Calculated properties

Formula  Space group  Case  Method  Theoretical bandgap [eV]
PdZn  P213  -  HSE06  0.00
TiMoCu  P4/nmm  biaxial ε∥ = +1.5%, (100) plane  LDA  0.00